First-principles data

Task: estimate the PBE0-D3(BJ)//ωB97X-D3(BJ) result for the reactant complex of the gas-phase abstraction Ni(dmap)2 + CH3 → Ni(CH3N(CH3)CH2CH(CH2)O)(dmap) + CH4 (doublet; dmap: 1-dimethylamino-2-propoxide) (remark: not checked against measurements).
Answer: ΔH(298 K) relative to separated reactants -10.5 kJ/mol

Task: estimate the rev-vdW-DF2 on r2SCAN+rVV10 geometries result for one Kr atom in amorphous ZrSiO4 (remark: not checked against measurements; a learned potential made the glass).
Answer: solution energy E_sol at the lowest-energy site (gas-phase reference, negative = bound, median over 5 simulation cells) 0.60 eV

Task: estimate the rev-vdW-DF2 result for a bilayer of WSiGeN4 (N-Si-N-W-N-Ge-N from the bottom) in AbBcBbA CbBaBbC stacking (stacking sequence read from the bottom up, capital letters denote anions) (remark: not checked against measurements).
Answer: ΔE vs. AbBcBbA BaAcAaB stacking 39.92 meV per unit cell, vdW gap d_vdW (atomic plane to atomic plane) 3.074 angstrom, out-of-plane potential difference (top minus bottom, in vacuum) -985.3 mV, interlayer shear mode of rigid layers 7.8 1/cm and LB mode frequency (rigid-layer approximation) 23.1 1/cm

Q: What does r²SCAN give for a Si dangling bond (backed by two Si and one Ge, a model of the Pb1 centre) with added NH2 near the interface of SiO2 on Si0.75Ge0.25(001) strained to Si (1.0 Å into the Si0.75Ge0.25 from interface 1) (remark: one site in one model; the site was built around H, so may be tight; a lower structure may be missing; the passivant also bonds to other atoms; its depth differs with its charge; not checked against measurements)?
A: The E_pass with N₂ and H₂ molecules, E_F at midgap of Si₀.₇₅Ge₀.₂₅, negative means exothermic is -2.18 eV and the passivation reaction energy (negative if exothermic) from NH₃, releasing 1/2 H₂, Fermi level at mid-gap of Si₀.₇₅Ge₀.₂₅ is -1.19 eV.